Simulation summary

Tc3H [R-3c] | Meep, on r2SCAN | wire-grid extinction ratio at 365 nm 43.4 dB | wire-grid transmittance at 365 nm 67 %
MgHf2RhPt2Sb3 [P3m1] | Meep, on r2SCAN with the gap of HSE06 | wire-grid extinction ratio at 365 nm 49.0 dB | wire-grid transmittance at 365 nm 60 %
Ag2NbMo2Te6 [C2/m], gap: HSE06, wavelength: 365, period: 100, width: 30, height: 150 | Meep, on r2SCAN+rVV10 | wire-grid extinction ratio at 365 nm 38.5 dB | wire-grid transmittance at 365 nm 62 %
ScOs3C [Pm-3m] | Meep, on r2SCAN | wire-grid extinction ratio at 365 nm 47.8 dB | wire-grid transmittance at 365 nm 59 %
CuCo3O7 [P-1], gap: HSE06, wavelength: 365, period: 100, width: 30, height: 150 | Meep, on r2SCAN | wire-grid extinction ratio at 365 nm 23.1 dB | wire-grid transmittance at 365 nm 66 %
TaReSi4 [P4/mmm] | Meep, on r2SCAN | wire-grid extinction ratio at 365 nm 52.9 dB | wire-grid transmittance at 365 nm 55 %
LaCo2B2 [I4/mmm], gap: HSE06, wavelength: 365, period: 100, width: 30, height: 150 | Meep, on r2SCAN | wire-grid extinction ratio at 365 nm 28.0 dB | wire-grid transmittance at 365 nm 65 %
AgCuO2 [R-3m] | Meep, on r2SCAN+U with the gap of HSE06 | wire-grid extinction ratio at 365 nm 25.8 dB | wire-grid transmittance at 365 nm 65 %
Mn4Al3Si4 [I4/mmm], gap: HSE06, wavelength: 365, period: 100, width: 30, height: 150 | Meep, on r2SCAN | wire-grid extinction ratio at 365 nm 53.8 dB | wire-grid transmittance at 365 nm 59 %
cubic SrTcO3 | Meep, on r2SCAN with the gap of HSE06 | wire-grid extinction ratio at 365 nm 30.2 dB | wire-grid transmittance at 365 nm 63 %
SrBi2SnS5 [P3m1], gap: own, wavelength: 365, period: 100, width: 30, height: 150 | Meep, on r2SCAN | wire-grid extinction ratio at 365 nm 49.3 dB | wire-grid transmittance at 365 nm 59 %
half-Heusler HfCoBi [F-43m], gap: HSE06, wavelength: 365, period: 100, width: 30, height: 150 | an index that was given by hand (remark: with an index that was given by hand) | wire-grid extinction ratio at 365 nm 64.2 dB | wire-grid transmittance at 365 nm 58 % | film's refractive index n at 365 nm 4.01 | film's extinction coefficient k at 365 nm 2.53
Sb4TeSe5 [P21], gap: G0W0, wavelength: 365, period: 100, width: 30, height: 150 | Meep, on r2SCAN+rVV10 with the gap of G0W0 from r2SCAN | wire-grid extinction ratio at 365 nm 60.6 dB | wire-grid transmittance at 365 nm 58 %
HfZrRuPtSb2 [Pmm2] | Meep, on r2SCAN with the gap of HSE06 | wire-grid extinction ratio at 365 nm 51.7 dB | wire-grid transmittance at 365 nm 56 %
PrCuO3 [R-3c] | Meep, on r2SCAN+U with the gap of HSE06 | wire-grid extinction ratio at 365 nm 20.8 dB | wire-grid transmittance at 365 nm 64 %
oP10-FeB4 | Meep, on r2SCAN | wire-grid extinction ratio at 365 nm 29.1 dB | wire-grid transmittance at 365 nm 65 %
W2CuAl5 [P-4m2], gap: HSE06, wavelength: 365, period: 100, width: 30, height: 150 | an index that was given by hand (remark: a lower bound, with an index that was given by hand) | wire-grid extinction ratio at 365 nm 67.6 dB
CuAlGe2As4 [I-4] | Meep, on r2SCAN with the gap of HSE06 | wire-grid extinction ratio at 365 nm 30.9 dB | wire-grid transmittance at 365 nm 64 %
V3MoN4 [P-6m2] | Meep, on r2SCAN | wire-grid extinction ratio at 365 nm 43.4 dB | wire-grid transmittance at 365 nm 62 %
HgCdAs2P2 [C222] | Meep, on r2SCAN+rVV10 with the gap of HSE06 | wire-grid extinction ratio at 365 nm 49.9 dB | wire-grid transmittance at 365 nm 60 %
RuGaAl [P4/mmm] | Meep, on r2SCAN | wire-grid extinction ratio at 365 nm 49.2 dB | wire-grid transmittance at 365 nm 60 %
V2C [P42/mnm] | Meep, on r2SCAN | wire-grid extinction ratio at 365 nm 31.3 dB | wire-grid transmittance at 365 nm 65 %
W5NiIr4 [P21/m] | Meep, on r2SCAN | wire-grid extinction ratio at 365 nm 45.8 dB | wire-grid transmittance at 365 nm 61 %
Zr11VO24 [P1] | Meep, on r2SCAN+U with the gap of HSE06 | wire-grid extinction ratio at 365 nm 0.1 dB | wire-grid transmittance at 365 nm 96 %
HfTaGe2As2 [P4mm], gap: HSE06, wavelength: 365, period: 100, width: 30, height: 150 | Meep, on PBEsol | wire-grid extinction ratio at 365 nm 46.3 dB | wire-grid transmittance at 365 nm 61 %
La6Al14Sn18Ge2Sb19 [P-3m1], gap: HSE06, wavelength: 365, period: 100, width: 30, height: 150 | Meep, on r2SCAN | wire-grid extinction ratio at 365 nm 55.6 dB | wire-grid transmittance at 365 nm 59 %
TaW3Cu [P4/nmm], gap: HSE06, wavelength: 365, period: 100, width: 30, height: 150 | Meep, on r2SCAN | wire-grid extinction ratio at 365 nm 39.5 dB | wire-grid transmittance at 365 nm 64 %
Ni3Pt13 [Amm2] | Meep, on r2SCAN | wire-grid extinction ratio at 365 nm 25.8 dB | wire-grid transmittance at 365 nm 70 %
LaAl2Si2 [P-3m1] | Meep, on r2SCAN | wire-grid extinction ratio at 365 nm 39.0 dB | wire-grid transmittance at 365 nm 63 %
Li4CuAgSb2 [P-4m2] | Meep, on r2SCAN+rVV10 with the gap of HSE06 | wire-grid extinction ratio at 365 nm 57.5 dB | wire-grid transmittance at 365 nm 57 %
PaOs3B [P63/mmc] | Meep, on r2SCAN+rVV10 | wire-grid extinction ratio at 365 nm 49.8 dB | wire-grid transmittance at 365 nm 58 %
Ca6CSb2O [Fm-3m] | Meep, on r2SCAN with the gap of HSE06 | wire-grid extinction ratio at 365 nm 31.4 dB | wire-grid transmittance at 365 nm 65 %